Simulation summary

formula	theory	remark	Pt-H distance (new bond in the first product) [Å]	Pt-H Mayer bond order (new bond in the first product)	Hirshfeld charge on the Pt in the first product [e]
gas-phase ligand exchange between PtF6 and SiH2Cl2 to form PtHF5 and SiHCl2F	ωB97X-D3(BJ)	a species has a lower, rearranged form	1.54	0.87	0.90